DFT results

Within HSE06, Li4AgCl5 (R-3m) is found to have an elastic Debye temperature θ<sub>D</sub> of 296.3 K.
GaNiMo (I4mm) was studied in HSE06, where its elastic Debye temperature θ<sub>D</sub> equals 420.8 K.
Within r2SCAN, CaSb<sub>2</sub>ZrO<sub>6</sub> (R3) (remark: doubtful) is found to have an elastic Debye temperature θ<sub>D</sub> of 293.8 K.
Within PBEsol, SrCuAgSnSSe3 (P1) is found to have an elastic Debye temperature θ<sub>D</sub> of 187.8 K and a harmonic average of the effective mass of holes over crystal directions of 1.095 m_e.
Within PBEsol, BiAgBaSe<sub>3</sub> (P2<sub>1</sub>/m) is found to have an elastic Debye temperature θ<sub>D</sub> of 192.8 K.
Ga2InB2P5 (Cm) was studied in PBEsol, where its elastic Debye temperature θ<sub>D</sub> equals 500.7 K.
PdRu<sub>2</sub>W (P4/mmm) was studied in PBEsol, where its elastic Debye temperature θ<sub>D</sub> equals 483.7 K.
Zn<sub>4</sub>HgMg<sub>3</sub>S<sub>8</sub> (P3m1) was studied in PBEsol, where its elastic Debye temperature θ<sub>D</sub> equals 293.0 K.
Within PBEsol, NbHfLaO<sub>6</sub> (P-31c) is found to have an elastic Debye temperature θ<sub>D</sub> of 398.1 K.
LuWO4 (Cmmm) was studied in r2SCAN, where its elastic Debye temperature θ<sub>D</sub> equals 431.1 K.
Within PBEsol, SnMgP<sub>2</sub>O<sub>8</sub> (C2/m) is found to have an elastic Debye temperature θ<sub>D</sub> of 564.4 K.
LuYCsF<sub>7</sub> (Amm2) was studied in PBEsol, where its elastic Debye temperature θ<sub>D</sub> equals 317.8 K.
Within PBEsol, CdCu<sub>2</sub>SiS<sub>4</sub> (I-42m) is found to have an elastic Debye temperature θ<sub>D</sub> of 333.3 K.
Within PBEsol, Ba2Ca2P2O (I4/mmm) is found to have an elastic Debye temperature θ<sub>D</sub> of 326.7 K.
Sc<sub>4</sub>As<sub>3</sub>Se (Cmmm) was studied in HSE06, where its elastic Debye temperature θ<sub>D</sub> equals 435.7 K.
Within PBEsol, copper indium selenide (CuInSe<sub>2</sub>) (P3m1) is found to have an elastic Debye temperature θ<sub>D</sub> of 207.7 K. As measured, CuInSe2 (I-42d) has a Debye temperature of 222 K.
Within HSE06, Zn<sub>4</sub>Mg<sub>2</sub>Se<sub>5</sub>Te (P3) is found to have an elastic Debye temperature θ<sub>D</sub> of 252.4 K.
Within PBEsol, Ca3Zn3BiAs2H3 (R3) is found to have an elastic Debye temperature θ<sub>D</sub> of 321.6 K.
Within PBEsol, Pb2TeCl2 (P-3m1) is found to have an elastic Debye temperature θ<sub>D</sub> of 147.6 K.
YAgS2 (P3m1) was studied in PBEsol, where its elastic Debye temperature θ<sub>D</sub> equals 237.2 K.
KCsBr<sub>2</sub> (R-3m) was studied in HSE12, where its elastic Debye temperature θ<sub>D</sub> equals 134.0 K.
Within HSE06, HfSc<sub>2</sub>C<sub>2</sub> (Immm) is found to have an elastic Debye temperature θ<sub>D</sub> of 556.1 K.
Within r2SCAN, strontium aluminum niobate (Sr<sub>2</sub>AlNbO<sub>6</sub>) (I4/m) (remark: doubtful) is found to have an elastic Debye temperature θ<sub>D</sub> of 667.8 K.
SrZn2GaSn (Imm2) was studied in PBEsol, where its elastic Debye temperature θ<sub>D</sub> equals 274.2 K.